DFT results

formula & symmetry & system & theory & remark & result & experiment \\
\hline
alpha-quartz GeO$_{2}$ & P3$_{2}$21, trigonal & - & DD-r²SCANH & - & calculated bandgap 7.20 eV & band gap 6.6 eV (hexagonal, quartz type) \\
Pt$_{5}$Pd intermetallic & P4/mmm, tetragonal & (110) surface, 5.9 Å film & PBEsol & - & E$_{vac}$ − E$_{F}$ 5.69 eV & - \\
CaLaIrCu & Amm2 & (010) surface, 10.1 Å film & HSE06 & doubtful: it includes the strain energy of another functional's geometry & surface energy 1.10 J m-2 & - \\
NaBC(11-20) surface & P6$_{3}$/mmc, hexagonal & 7.0 Å film & PBEsol & - & VBM depth below vacuum 3.08 eV & - \\
MgCN$_{2}$(11-20) surface & R-3m, rhombohedral & 9.8 Å film & r2SCAN & - & electron affinity 1.51 eV & - \\
sodium strontium lanthanum sulfide NaSr$_{2}$LaS$_{4}$ & P2/m, monoclinic & neutral missing S atom ($\mathrm{v_{S}}$) (next to 2 La, 1 Na and 3 Sr), 32-atom cell, from the pure elements & HSE06 & doubtful: it includes the strain energy of another functional's geometry & formation energy E$_{f}$ 5.05 eV & - \\
CoPt2Cu & R3m & (11-20) surface, 4.0 Å film & r2SCAN & - & surface energy 2.07 J m-2 & - \\
Nb$_{3}$Rh intermetallic & P4/mmm, tetragonal & neutral antisite Nb on the Rh sublattice ($\mathrm{Nb_{Rh}}$), 32-atom cell, Nb-rich & HSE06 & doubtful: it includes the strain energy of another functional's geometry & formation energy E$_{f}$ -0.62 eV & - \\
TaIr$_{2}$ intermetallic & I4$_{1}$/amd, tetragonal & - & HSE06 & - & density of electronic states g(E) within roughly 0.4 eV on either side of the Fermi level 0.327 states/eV per atom & - \\
ordered Si$_{0.5}$Ge$_{0.1875}$Sn$_{0.3125}$ & P1, triclinic & Si-site Pb ($\mathrm{Pb_{Si}}$) (site 5 of 8), 1 in 16 & HSE06 & - & calculated largest spacing between adjacent energy levels near the Fermi level 0.591 eV; calculated E$_{LUMO}$ − E$_{HOMO}$ 0.591 eV & - \\
MoRu$_{2}$Co intermetallic & P-6m2, hexagonal & - & PBEsol+DMFT & - & maximum long-time d-shell magnetic moment in the paramagnetic phase 0.781 μ_B; largest equal-time local magnetic moment of any d shell 1.761 μ_B; effective mass enhancement 1.725 & - \\
zircon-type ScVO$_{4}$ & I4$_{1}$/amd, tetragonal & vanadium-site Se ($\mathrm{Se_{V}}$), 1 in 6 & r2SCAN & - & lattice constant a 6.785 Å; c-axis length 6.154 Å; doped-site bond distance d$_{avg}$, averaged over the 4 nearest neighbours 1.765 Å; per-atom volume change ΔV/V$_{0}$ 0.729 % & - \\
silver indium hafnium sulfide AgInHfS$_{3}$ & Cmcm, orthorhombic & (110) surface, 7.0 Å film & r2SCAN & - & VBM depth below vacuum 5.24 eV & - \\
MgPt$_{6}$Sn intermetallic & P4/mmm, tetragonal & neutral missing Pt atom ($\mathrm{v_{Pt}}$) (next to 4 Mg and 8 Pt), 32-atom cell & mBEEF & - & density of electronic states g(E) within roughly 0.4 eV on either side of the Fermi level 0.610 states/eV per atom & - \\
MoRh2 & Pnma & (001) surface, 16.4 Å film & BEEF-vdW & doubtful: it includes the strain energy of another functional's geometry & surface energy 2.79 J m-2 & - \\
copper zirconium fluoride CuZrF$_{6}$ & C2/m, monoclinic & - & SevenNet-0 (machine-learned potential) & - & lowest zone-centre optic mode frequency (negative when imaginary) -50.98 cm^-1 & - \\
IrRh$_{2}$Pt intermetallic & P4/mmm, tetragonal & (110) surface, 9.6 Å film & r2SCAN & - & E$_{vac}$ − E$_{F}$ 5.36 eV & - \\
molybdenum zinc indium fluoride MoZnInF$_{6}$ & P312, trigonal & (11-20) surface, 5.5 Å film & PBEsol & - & electron affinity 3.52 eV & - \\
MgInAl intermetallic & I4mm, tetragonal & neutral antisite Mg on the Al sublattice ($\mathrm{Mg_{Al}}$), 27-atom cell & PBEsol & - & density of electronic states g(E) within roughly 0.4 eV on either side of the Fermi level 0.436 states/eV per atom & - \\
Ca$_{5}$Pb$_{3}$ intermetallic & P6$_{3}$/mcm, hexagonal & Pb-site Ga ($\mathrm{Ga_{Pb}}$), 1 in 12 & r²SCAN+SOC & - & density of electronic states g(E) within roughly 0.4 eV on either side of the Fermi level 0.537 states/eV per atom & - \\
Na2CuF4 & P21/c & (010) surface, 13.8 Å film & r2SCAN & - & electron affinity 3.82 eV & - \\
CaAuAgIn intermetallic & F-43m, cubic & (110) surface, 9.8 Å film & r²SCAN+rVV10 & doubtful & density of electronic states g(E) within roughly 0.2 eV on either side of the Fermi level 0.492 states/eV per atom & - \\
BaCuZn$_{2}$ intermetallic & R3m, rhombohedral & (11-20) surface, 4.3 Å film & PET-OMat-S (machine-learned potential) & - & surface energy 0.62 J m-2 & - \\
cesium potassium bromide CsK$_{2}$Br$_{3}$ & Immm, orthorhombic & (010) surface, 10.3 Å film & HSE06 & - & VBM depth below vacuum 6.57 eV & - \\